Calculated properties

Calculations on Mg2Hg3Zn3Se8 (P3m1, No. 156) with r2SCAN (remark: doubtful) yield a mean κ_lat (T = 300 K) of 1.122 W/m·K, a lattice thermal conductivity in the c direction at 300 K of 0.240 W/m·K and an isotopically pure lattice thermal conductivity κ_pure at 300 K, averaged over x, y and z of 1.149 W/m·K.